crystal & space group & system & functional & remark & E_surf [J/m2] \\
\hline
Ba2LiO6Ru & Fm-3m & (110) surface plane, 8.5 Å film & HSE06 & doubtful: it includes the strain energy of another functional's geometry & 0.44 \\